compound, symmetry, case, theory, remark, result, lab value
W2MoO9 (tungsten molybdenum oxide), #65, -, DFT-PBE, -, min. optical phonon freq. at Γ (imag. as negative) -389.6 cm^-1, -
RuNiGe2 (ruthenium nickel germanide), #4, -, PET-OMat-S (machine-learned potential), -, min. optical phonon freq. at Γ (imag. as negative) 103.4 cm^-1, -
Li3N, P6/mmm, "+1% uniaxial strain along [0001], other dimensions held", DFT-PBEsol, doubtful, min. optical phonon freq. at Γ (imag. as negative) -99.45 cm^-1; ⟨ε∞⟩ 5.997; direction-averaged n(0) 2.449, "unstrained Li3N (P6/mmm): refractive index 2.12 (at 589 nm, only one index listed)"
LuAlO3 (lutetium aluminum oxide), #155, on the lattice of ScAlO3, DFT-r2SCAN, -, min. optical phonon freq. at Γ (imag. as negative) 140.1 cm^-1, -
cubic SrTiO3, #221, +0.75% biaxial strain in the (111) plane, DFT-PBEsol, -, min. optical phonon freq. at Γ (imag. as negative) -97.67 cm^-1; ⟨ε∞⟩ 6.379, "unstrained SrTiO3 (perovskite, Pm-3m): electronic permittivity 5.2"
MoSi2-type Hf2Cu, #139, -, DFT-PBE, -, min. optical phonon freq. at Γ (imag. as negative) 125.4 cm^-1, -
ε-TiH2, I4/mmm, -1% biaxial strain in the (110) plane, PET-OMat-S (machine-learned potential), -, min. optical phonon freq. at Γ (imag. as negative) 1082 cm^-1, -
Al3PAs2, #156, "+1.5% biaxial strain in the (0001) plane, other dimensions held", DFT-PBEsol, -, min. optical phonon freq. at Γ (imag. as negative) 67.20 cm^-1; ⟨ε∞⟩ 9.253, -
ThCr2Si2-type BaCu2S2, -, +1% uniaxial strain along [100], DFT-PBEsol, -, min. optical phonon freq. at Γ (imag. as negative) 75.68 cm^-1, -
AlGa2As3 (aluminum gallium arsenide), #156, -, DFT-r2SCAN, -, min. optical phonon freq. at Γ (imag. as negative) 57.76 cm^-1, -
RhCuAl2, P4/mmm, +1% biaxial strain in the (001) plane, PET-OMAD-S (machine-learned potential), -, min. optical phonon freq. at Γ (imag. as negative) 133.0 cm^-1, -
AgAlSSe, #9, -, PET-OMat-S (machine-learned potential), -, min. optical phonon freq. at Γ (imag. as negative) 33.34 cm^-1, -
Zn2Hg2SeTe3, #6, -, Stillinger-Weber (force field), -, min. optical phonon freq. at Γ (imag. as negative) 45.97 cm^-1, -
HfTiN2O, Cm, -, MACE-MPA-0 (machine-learned potential), -, min. optical phonon freq. at Γ (imag. as negative) 35.95 cm^-1, -
PbSiAs2, #160, -1.5% biaxial strain in the (0001) plane, PBE+D3(BJ), -, min. optical phonon freq. at Γ (imag. as negative) 38.96 cm^-1, -
Ca6P3Br2Cl, #157, -, PET-OMAD-S (machine-learned potential), -, min. optical phonon freq. at Γ (imag. as negative) 71.05 cm^-1, -
IrCoNi2Si8 (iridium cobalt nickel silicide), #8, -, SevenNet-0 (machine-learned potential), -, min. optical phonon freq. at Γ (imag. as negative) 26.78 cm^-1, -
ordered In0.5Ga0.5N, #156, "+2.4% uniaxial strain along [0001], other dimensions held", PET-OMAD-S+D3(BJ) (machine-learned potential), -, min. optical phonon freq. at Γ (imag. as negative) 101.3 cm^-1, -
hexagonal Ge2Sb2Te5, P-3m1, "-2.4% biaxial strain in the (0001) plane, other dimensions held", DFT (LDA), -, min. optical phonon freq. at Γ (imag. as negative) 36.62 cm^-1, -
ordered InSe0.5S0.5, -, "two-dimensional crystal, -1.2% biaxial strain in its plane", PET-MAD-S 1.6 (machine-learned potential), -, min. optical phonon freq. at Γ (imag. as negative) 37.31 cm^-1, -
epsilon-InSe, -, -3% biaxial strain in the (0001) plane, PET-OMAD-S+D3(BJ) (machine-learned potential), -, min. optical phonon freq. at Γ (imag. as negative) 16.60 cm^-1, -
SrAuSi3, I4mm, -, DFT-r2SCAN, -, min. optical phonon freq. at Γ (imag. as negative) 104.8 cm^-1, -
hexagonal Rb3Sb, P63/mmc, -, DFT-r2SCAN, -, min. optical phonon freq. at Γ (imag. as negative) 30.77 cm^-1, -
wurtzite InAs, -, -, DFT (LDA), -, min. optical phonon freq. at Γ (imag. as negative) 38.64 cm^-1, -